Simulation summary

We ran DD-r2SCANH with spin-orbit coupling on Rb2CdSnTe4 in I-42m, no. 121 and found that its calculated band gap E_g is 1.72 eV.